Computed values

formula & space group & case & method & result \\
\hline
ZnAl2O4 & Fd-3m & on the lattice of CdAl2O4 & MACE-MPA-0 (machine-learned potential) & min. optical phonon freq. at Γ (imag. as negative) 159.1 cm⁻¹ \\
In3Ga2AlP6 & Cm & - & PBE & mean bond length between the P site and its 4 nearest neighbours 2.484 Å \\